We ran r²SCAN on TlLuMg$_{2}$O$_{5}$ (#194) and found that its density ρ is 6.82 g cm⁻³, its ΔE vs. competing phases is 187 meV per atom and its cohesive energy is 5.09 eV atom⁻¹.
When Pb$_{3}$WO$_{6}$ (#8) is calculated with r²SCAN+rVV10, the density ρ is 9.09 g cm⁻³ and the cohesive energy is 5.20 eV atom⁻¹.
We ran r²SCAN+rVV10 on Cu$_{2}$GaSe$_{2}$Br (#119) and found that its density ρ is 5.52 g cm⁻³, its ΔE vs. competing phases is 33 meV per atom and its cohesive energy is 3.50 eV atom⁻¹.
We ran r²SCAN on LiYSb (#194) and found that its density ρ is 5.35 g cm⁻³, its ΔE vs. competing phases is 32 meV per atom, its cohesive energy is 3.71 eV atom⁻¹ and its DOS(E$_{F}$) is 0.51 per eV per atom.